Computed values

According to DFT-PBEsol, Zn3Se2Te (space group Imm2) (biaxially strained by -1.5% in the (001) plane) (remark: doubtful) has a static k value of 11. According to hybrid DFT (HSE06), TlAlS2 (space group C2/c) (remark: doubtful: it relaxed to a cell whose proportions differ from the given one's by over 8%) has a lowest zone-centre optic mode frequency (negative when imaginary) of 34.81 cm⁻¹. At the DFT (r2SCAN) level, TaAu (space group Cmme) shows an electronic density of states near the Fermi level (within about 0.2 eV) of 0.684 states/eV per atom, a mean Fermi velocity ⟨v_F⟩ of 5.111 10⁵ m/s, a Drude ħω_p (rms average over x, y and z) of 6.516 eV and a directionally averaged resistivity–mean free path product of 8.261 10⁻¹⁶ Ω m². At the DFT-PBEsol level, NaScCuAgCl6 (space group R3) shows a mean clamped-ion dielectric constant of 4.051, a long-wavelength index of refraction (isotropic average) of 2.013 and a Δn (n_e − n_o) of -0.099. At the DFT-PBEsol level, delafossite CuAlO2 (space group R-3m) (+1% uniaxial deformation along [0001]) shows a lowest zone-centre optic mode frequency (negative when imaginary) of 153.0 cm⁻¹, a direction-averaged lattice contribution to the thermal conductivity at room temperature of 60.34 W/(m K), a lattice contribution to the thermal conductivity normal to the c axis at room temperature of 54.90 W/(m K), a c-axis component of the lattice thermal conductivity tensor at room temperature of 71.21 W/(m K) and a Tr(κ_L)/3 at room temperature with zero isotopic mass variance of 61.14 W/(m K). As measured, unstrained CuAlO2 (delafossite, R-3m) has a thermal conductivity of 3.5 W/(m K) (298 K, bulk material) and a thermal conductivity of 3.5 W/(m K) (298 K). At the DFT-PBEsol level, AlInSbBi (space group Pmm2) shows a lowest zone-centre optic mode frequency (negative when imaginary) of 35.33 cm⁻¹. According to N12, Ta5Pt (space group C2/m) (biaxially strained by +1.5% in the (100) plane) has an atomic volume of 17 A^3/atom. At the DFT-PBEsol level, InSc3O6 (space group R-3) shows a static k value of 16. According to DFT-PBEsol, ordered GeAs0.25P0.75 (space group I4mm) has a single-crystal elastic constant C33 of 147.0 GPa, a single-crystal elastic constant C44 of 34.38 GPa, a maximum phonon frequency at Γ (simulation cell) of 320.8 cm⁻¹, a formation energy referenced to the I4mm phases of GeP and GeAs of 10.56 meV per atom, a Hill-averaged Poisson ratio of 0.219 and an isotropic aggregate V_P of 5.538 km s⁻¹. At the DFT-PBEsol level, La2CSe (space group P63/mmc) shows a bulk elastic modulus of 83 GPa. At the DFT (r2SCAN) level, AuAg2Zn (space group I-4m2) shows an intrinsic resistivity at 300 K of 6 μΩ cm. According to DFT (LDA), ordered CoSi0.75Ge1.25 (space group P-43m) has an electronic density of states near the Fermi level (within about 0.4 eV) of 0.440 states/eV per atom, a maximum phonon frequency at Γ (simulation cell) of 318.8 cm⁻¹ and a formation energy referenced to the Fm-3m phases of CoSi2 and CoGe2 of 36.77 meV per atom. At the hybrid DFT (HSE06) level, HfNb2N (space group P4/nmm) (biaxially strained by +3% in the (001) plane) shows a lowest zone-centre optic mode frequency (negative when imaginary) of 70.55 cm⁻¹. At the DFT (r2SCAN) level, Ta2WCB2 (space group Amm2) shows an electronic density of states near the Fermi level (within about 0.2 eV) of 0.515 states/eV per atom, a Drude ħω_p (rms average over x, y and z) of 4.036 eV and a directionally averaged resistivity–mean free path product of 12.48 10⁻¹⁶ Ω m². According to DFT (r2SCAN), YMnAl2 (space group Cmcm) has an electronic density of states near the Fermi level (within about 0.2 eV) of 0.523 states/eV per atom, a DOS spin polarization near E_F of -33.21 % and a maximum spin magnetic moment on a single atom of 3.727 μB. At the PET-OMat-S (machine-learned potential) level, LaInTe (space group P4/nmm) shows a single-crystal elastic constant C44 of 17.75 GPa, a Hill-averaged Poisson ratio of 0.299, an isotropic aggregate V_P of 3.163 km s⁻¹, an isotropic aggregate V_S of 1.693 km s⁻¹ and a Debye temperature Θ_D from the average sound velocity of 178.4 K.